Calculated properties

[GGA-PBEsol] GaZnCuIr in No. 119, +1.2% isotropic strain within the (001) plane: calculated bandgap energy = 0.00 eV